DFT results

PBEsol, with HSE06's band energies predicts that Sn$_3$BaO$_4$ in P$\bar{6}$2c, No. 190 has a product of the electron mobility and the 3/2 power of the relative DOS effective mass of 21 cm2/V·s and a c-axis electron mobility (tetragonal, trigonal or hexagonal) of 32 cm2/V·s.